DFT results

cubic Ag3Sn2Si3P6 (space group I-43m), Sn-site vacancy (V_Sn) by r2SCAN with HSE06 band edges (remark: further charges may be stable) => transition level ε(0/-1) measured from the VBM 0.02 eV, transition level ε(0/-1) measured down from the CBM 0.49 eV, transition level ε(-1/-2) measured from the VBM 0.10 eV, transition level ε(-1/-2) measured down from the CBM 0.42 eV
monoclinic ZrTiO4 (space group P2/c), O-site vacancy (V_O), site 4g at 0.24 0.08 0.59 by DD-RSH-CAM (remark: further charges may be stable) => transition level ε(+2/+1) measured from the VBM 4.16 eV, transition level ε(+2/+1) measured down from the CBM 1.47 eV, transition level ε(+1/0) measured from the VBM 4.78 eV, transition level ε(+1/0) measured down from the CBM 0.85 eV
tetragonal Li8N2Se (space group I4_1md), N-site C (C_N) by HSE06 => transition level ε(+3/+2) measured from the VBM 0.81 eV, transition level ε(+3/+2) measured down from the CBM 2.19 eV, transition level ε(+2/0) measured from the VBM 1.31 eV, transition level ε(+2/0) measured down from the CBM 1.69 eV, transition level ε(0/-1) measured from the VBM 1.99 eV, transition level ε(0/-1) measured down from the CBM 1.01 eV
monoclinic Sr2GeO4 (space group P2_1/c), Ge self-interstitial (Ge_i) by HSE06 => transition level ε(+4/+2) measured from the VBM 2.42 eV, transition level ε(+4/+2) measured down from the CBM 3.11 eV, transition level ε(+2/0) measured from the VBM 3.41 eV, transition level ε(+2/0) measured down from the CBM 2.12 eV, transition level ε(0/-2) measured from the VBM 4.49 eV, transition level ε(0/-2) measured down from the CBM 1.04 eV
Ba2GeO4 (space group P21/c), La on Ba's site, site 4e at 0.04 -0.0 0.3 by r2SCAN with HSE06 band edges => transition level ε(+1/-1) measured from the VBM 4.33 eV, transition level ε(+1/-1) measured down from the CBM 1.49 eV
ZnTe (space group F-43m), Te on Zn's site by r2SCAN+rVV10 with HSE06 band edges => transition level ε(+2/+1) measured from the VBM 0.16 eV, transition level ε(+2/+1) measured down from the CBM 2.16 eV, transition level ε(+1/0) measured from the VBM 0.58 eV, transition level ε(+1/0) measured down from the CBM 1.74 eV, transition level ε(0/-1) measured from the VBM 1.42 eV, transition level ε(0/-1) measured down from the CBM 0.90 eV
MgO, C in an interstitial position (C_i) by HSE06 => transition level ε(+1/0) measured from the VBM 2.89 eV, transition level ε(+1/0) measured down from the CBM 3.65 eV, transition level ε(0/-1) measured from the VBM 5.26 eV, transition level ε(0/-1) measured down from the CBM 1.28 eV, transition level ε(-1/-2) measured from the VBM 5.73 eV, transition level ε(-1/-2) measured down from the CBM 0.82 eV
monoclinic InGaZnO4 (space group P2/m), pair made of In-site W and a Ga-site vacancy (W_In–V_Ga), an ordered alloy by r2SCAN (remark: W_In–v_Ga(0) can rearrange into a lower defect; W_In–v_Ga can rearrange into a lower defect) => transition level ε(+1/0) measured from the VBM 0.28 eV, transition level ε(0/-1) measured from the VBM 2.14 eV
orthorhombic ScAlN2 (space group Pmc2_1), Al self-interstitial (Al_i) by r2SCAN with HSE06 band edges (remark: further charges may be stable) => transition level ε(+3/+2) measured from the VBM 3.00 eV, transition level ε(+3/+2) measured down from the CBM 1.23 eV, transition level ε(+2/+1) measured from the VBM 3.40 eV, transition level ε(+2/+1) measured down from the CBM 0.83 eV, transition level ε(+1/0) measured from the VBM 4.18 eV, transition level ε(+1/0) measured down from the CBM 0.04 eV
trigonal BaAg2S2 (space group P-3m1), S-site F (F_S) by HSE06 => transition level ε(+1/0) measured from the VBM 1.95 eV, transition level ε(+1/0) measured down from the CBM 0.01 eV
monoclinic Zn2As2O7 (space group C2/c), O self-interstitial (O_i) by r2SCAN with HSE06 band edges (remark: further charges may be stable) => transition level ε(+2/+1) measured from the VBM 1.14 eV, transition level ε(+2/+1) measured down from the CBM 3.06 eV, transition level ε(-1/-2) measured from the VBM 2.17 eV, transition level ε(-1/-2) measured down from the CBM 2.02 eV
monoclinic HfO2 (space group P21/c), Al on Hf's site next to interstitial Li by r2SCAN => transition level ε(+1/0) measured from the VBM 0.02 eV
epsilon-Ag2V4O11 (space group C2/m), Sr on Ag's site by HSE06 => transition level ε(+1/0) measured from the VBM 1.87 eV, transition level ε(+1/0) measured down from the CBM 0.03 eV
orthorhombic P4ON6 (space group Pnnm), O-site vacancy (V_O) by r2SCAN with HSE06 band edges (remark: further charges may be stable) => transition level ε(+2/0) measured from the VBM 1.26 eV, transition level ε(+2/0) measured down from the CBM 4.76 eV, transition level ε(0/-1) measured from the VBM 4.09 eV, transition level ε(0/-1) measured down from the CBM 1.93 eV, transition level ε(-1/-2) measured from the VBM 4.45 eV, transition level ε(-1/-2) measured down from the CBM 1.57 eV
monoclinic Sr4Cu2O7 (space group P2_1/c), Sr-site Li (Li_Sr), site 4e at 0.29 0.22 0.21 by r2SCAN with HSE06 band edges => transition level ε(+1/-1) measured from the VBM 0.66 eV, transition level ε(+1/-1) measured down from the CBM 1.52 eV
orthorhombic Ca4MgSi2N6 (space group Fddd), Si-site Al (Al_Si) by r2SCAN with HSE06 band edges (remark: further charges may be stable) => transition level ε(0/-1) measured from the VBM 0.56 eV, transition level ε(0/-1) measured down from the CBM 3.09 eV